Simulation summary

crystal  space group  case  method  result
monoclinic iridium  C2/m, #12  N_i×, supercell size: 27 atoms  r2SCAN meta-GGA  mean density of states in a window of roughly ±0.4 eV centred on EF 0.959 states/eV per atom
tetragonal SrAgCuGe2  I-4m2, #119  Al_Ge, dopant: Al, 10%  GGA-PBEsol  mean density of states in a window of roughly ±0.4 eV centred on EF 0.341 states/eV per atom
monoclinic In4HgSeTe2  P2/m, #10  Ga_Hg, 1 out of 4  N12  mean density of states in a window of roughly ±0.4 eV centred on EF 0.372 states/eV per atom
tetragonal Pd5AuCu2  I4/mmm, #139  N_i×, supercell size: 32 atoms  HISS  mean density of states in a window of roughly ±0.4 eV centred on EF 0.486 states/eV per atom
α-Ta2C  P-3m1  Ge substituting for C, 1 in 9  SG4  mean density of states in a window of roughly ±0.4 eV centred on EF 0.355 states/eV per atom
tetragonal HfPtNiZn  I-4m2, #119  Ni_Pt×, supercell size: 32 atoms  r2SCAN meta-GGA  mean density of states in a window of roughly ±0.4 eV centred on EF 0.461 states/eV per atom
CaY2HfP4  P2/m  Sc substituting for Hf, 1 in 4  HSE06 hybrid DFT  mean density of states in a window of roughly ±0.4 eV centred on EF 0.145 states/eV per atom
tetragonal Sc3Ru2Ir  P4/mmm, #123  -  TM  mean density of states in a window of roughly ±0.4 eV centred on EF 0.694 states/eV per atom
tetragonal BaNb7O9  P4/mmm, #123  Se_O (site 1 of 4), 1 out of 18  GGA-PBEsol  mean density of states in a window of roughly ±0.4 eV centred on EF 0.278 states/eV per atom
Pd5In2Ge  Pbam  -  GGA-PBEsol  mean density of states in a window of roughly ±0.4 eV centred on EF 0.373 states/eV per atom
orthorhombic Sc4CdGa11  Ama2, #40  far configuration  rMS-RPBEl  mean density of states in a window of roughly ±0.4 eV centred on EF 0.347 states/eV per atom
Co2AlSi2  P-3m1  Pt substituting for Co, 1 in 12  HSE06 hybrid DFT  mean density of states in a window of roughly ±0.4 eV centred on EF 0.204 states/eV per atom
tetragonal SrScAs  P4/nmm, #129  v_Sc×, supercell size: 48 atoms  HISS  mean density of states in a window of roughly ±0.4 eV centred on EF 0.501 states/eV per atom
GeSi6C  Amm2  Sn substituting for Si (next to 1 C), 1 in 24  DFT-LDA  mean density of states in a window of roughly ±0.4 eV centred on EF 0.119 states/eV per atom
NiCu2  P-3m1  -  GGA-PBEsol  mean density of states in a window of roughly ±0.4 eV centred on EF 0.690 states/eV per atom
Pd7Ag5  Pmm2  -  HISS  mean density of states in a window of roughly ±0.4 eV centred on EF 0.418 states/eV per atom
monoclinic HfZn3Al2Ga  C2/m, #12  -  HSEsol  mean density of states in a window of roughly ±0.4 eV centred on EF 0.236 states/eV per atom; Hill shear modulus 57.96 GPa; VRH-averaged elastic modulus E 143.0 GPa; ΔE_mix vs. R-3m HfZn3Ga3 and R-3m HfZn3Al3 -4.989 meV/atom; ν (Hill average) 0.234; longitudinal acoustic velocity (polycrystalline average) 4.998 km/s
orthorhombic NbVW  Imma, #74  -  r2SCAN meta-GGA  mean density of states in a window of roughly ±0.4 eV centred on EF 0.503 states/eV per atom
cubic Nb6VAl  Pm-3, #200  -  r²SCAN-L  mean density of states in a window of roughly ±0.4 eV centred on EF 1.093 states/eV per atom
BaCa2Mg2Sn2  R-3m  -  optB88-vdW  mean density of states in a window of roughly ±0.4 eV centred on EF 0.253 states/eV per atom
triclinic Zr6ZnN  P-1, #2  Nb_Zr (13-fold site), 1 out of 18  r2SCAN meta-GGA  mean density of states in a window of roughly ±0.4 eV centred on EF 0.776 states/eV per atom
tetragonal Pd9Ni2Te  P4/mmm, #123  Pt_Pd (site 2 of 4), 1 out of 18  DFT-LDA  mean density of states in a window of roughly ±0.4 eV centred on EF 1.445 states/eV per atom; degree of spin polarisation around EF -23.47 %; total spin moment per cell 4.271 μB; largest on-site spin moment 0.611 μB
tetragonal LaIr2SnGe  P4/nmm, #129  Al_Ge, 1 out of 8  GGA-PBEsol  mean density of states in a window of roughly ±0.4 eV centred on EF 0.599 states/eV per atom
D022 TaPd3  -  Ag_Pd (site 2 of 2), 1 out of 27  GGA-PBEsol  mean density of states in a window of roughly ±0.4 eV centred on EF 0.396 states/eV per atom
triclinic Ta5Cu  P-1, #2  -  HSE06 hybrid DFT  mean density of states in a window of roughly ±0.4 eV centred on EF 0.679 states/eV per atom
orthorhombic Y2AgNi3Ge4  C222, #21  Si_Ge (site 2 of 3), 1 out of 12  DFT-LDA  mean density of states in a window of roughly ±0.4 eV centred on EF 0.475 states/eV per atom
Sn3Ge7Si2  Cm  neutral Ge vacancy (site 2 of 7), 36-atom cell  r2SCAN meta-GGA  mean density of states in a window of roughly ±0.4 eV centred on EF 0.168 states/eV per atom
trigonal Mn2Rh3Sb  P-3m1, #164  Mn-site vanadium, 1 out of 12  r2SCAN meta-GGA  mean density of states in a window of roughly ±0.4 eV centred on EF 0.366 states/eV per atom; degree of spin polarisation around EF 47.80 %; total spin moment per cell 57.95 μB; largest on-site spin moment 4.000 μB
monoclinic Co3Ni2ZnSi9  C2/c, #15  far configuration  HSE06 hybrid DFT  mean density of states in a window of roughly ±0.4 eV centred on EF 0.231 states/eV per atom
tetragonal TaW2Mo5  I4/mmm, #139  -  TM  mean density of states in a window of roughly ±0.4 eV centred on EF 0.486 states/eV per atom
LaCu4Ga6  P-6m2  Si substituting for Ga (12-fold site), 1 in 18  r²SCAN+SOC  mean density of states in a window of roughly ±0.4 eV centred on EF 0.304 states/eV per atom
monoclinic Y3Pt2Zn9  C2/m, #12  -  SOGGA11  mean density of states in a window of roughly ±0.4 eV centred on EF 0.464 states/eV per atom